Simulation summary

Within r2SCAN+rVV10, K3BiSe3 [P213, No. 198] is found to have a phonon cutoff frequency of 202 cm^-1, a maximum ωLO(Γ) of 202 cm^-1, an average phonon frequency of 107 cm^-1, a ΘD from the first moment of the phonon DOS of 206 K, a largest phonon band gap of 11 cm^-1 and a zero-point energy (ZPE) of 20.0 meV atom⁻¹.
Within r2SCAN+rVV10, gamma-GeSe [P63mc] (remark: may be too low, without LO-TO splitting) is found to have a phonon cutoff frequency of 259 cm^-1.
AgB4O6F [C2, No. 5] was studied in r2SCAN+rVV10, where its phonon cutoff frequency equals 1550 cm^-1, its maximum ωLO(Γ) equals 1548 cm^-1, its average phonon frequency equals 628 cm^-1, its ΘD from the first moment of the phonon DOS equals 1204 K, its largest phonon band gap equals 114 cm^-1 and its zero-point energy (ZPE) equals 116.8 meV atom⁻¹.
CsPrHgSe3 [Cmcm, No. 63] was studied in r2SCAN+rVV10, where its phonon cutoff frequency equals 195 cm^-1, its maximum ωLO(Γ) equals 195 cm^-1, its average phonon frequency equals 101 cm^-1, its ΘD from the first moment of the phonon DOS equals 194 K, its largest phonon band gap equals 0 cm^-1 and its zero-point energy (ZPE) equals 18.8 meV atom⁻¹.
(C8H14N2)Br2 [P-1, No. 2] was studied in r2SCAN+rVV10, where its phonon cutoff frequency equals 3225 cm^-1, its maximum ωLO(Γ) equals 3219 cm^-1, its average phonon frequency equals 1245 cm^-1, its ΘD from the first moment of the phonon DOS equals 2388 K, its largest phonon band gap equals 1398 cm^-1 and its zero-point energy (ZPE) equals 231.5 meV atom⁻¹.
ScSbSe3 [R3m, No. 160] was studied in r2SCAN+rVV10, where its phonon cutoff frequency equals 286 cm^-1, its maximum ωLO(Γ) equals 286 cm^-1, its average phonon frequency equals 139 cm^-1, its ΘD from the first moment of the phonon DOS equals 266 K, its largest phonon band gap equals 0 cm^-1 and its zero-point energy (ZPE) equals 25.8 meV atom⁻¹.
ordered ZnTe0.25Se0.75 [P-43m, No. 215] was studied in r2SCAN+rVV10, where its phonon cutoff frequency equals 240 cm^-1, its maximum ωLO(Γ) equals 240 cm^-1, its average phonon frequency equals 148 cm^-1, its ΘD from the first moment of the phonon DOS equals 284 K, its largest phonon band gap equals 0 cm^-1 and its zero-point energy (ZPE) equals 27.5 meV atom⁻¹.
In experiments on Co2SiO4 (olivine, Pnma), the Debye temperature is 551 K (298 K, from elastic constants, from Hill average of measured single-crystal elastic constants, resonance). spinel Co2SiO4 was studied in r2SCAN+U, where its phonon cutoff frequency equals 949 cm^-1, its maximum ωLO(Γ) equals 933 cm^-1, its average phonon frequency equals 423 cm^-1, its ΘD from the first moment of the phonon DOS equals 812 K, its largest phonon band gap equals 200 cm^-1 and its zero-point energy (ZPE) equals 78.7 meV atom⁻¹.
Within r2SCAN meta-GGA, Ca3GaAs3 [Pnma] is found to have a phonon cutoff frequency of 267 cm^-1, a maximum ωLO(Γ) of 267 cm^-1, an average phonon frequency of 155 cm^-1, a ΘD from the first moment of the phonon DOS of 298 K, a largest phonon band gap of 0 cm^-1 and a zero-point energy (ZPE) of 28.9 meV atom⁻¹.
Ca4Al2Si2O11 [C2, No. 5] was studied in r2SCAN meta-GGA, where its phonon cutoff frequency equals 1142 cm^-1, its maximum ωLO(Γ) equals 1142 cm^-1, its average phonon frequency equals 424 cm^-1, its ΘD from the first moment of the phonon DOS equals 813 K, its largest phonon band gap equals 74 cm^-1 and its zero-point energy (ZPE) equals 78.8 meV atom⁻¹.
Within r2SCAN+rVV10, Au2InTe3 [Cc, No. 9] is found to have a phonon cutoff frequency of 172 cm^-1, an average phonon frequency of 98 cm^-1, a ΘD from the first moment of the phonon DOS of 187 K, a largest phonon band gap of 22 cm^-1, a zero-point energy (ZPE) of 18.2 meV atom⁻¹ and a constant-volume specific heat capacity at 298 K of 0.164 J/(g K).
Measurements on Ni (Fm-3m) find a Debye temperature of 450 K (low-temperature value). Within r2SCAN meta-GGA, Ni [Fm-3m, No. 225] is found to have a phonon cutoff frequency of 304 cm^-1, an average phonon frequency of 209 cm^-1, a ΘD from the first moment of the phonon DOS of 401 K, a largest phonon band gap of 0 cm^-1, a zero-point energy (ZPE) of 38.8 meV atom⁻¹ and a constant-volume specific heat capacity at 298 K of 0.389 J/(g K).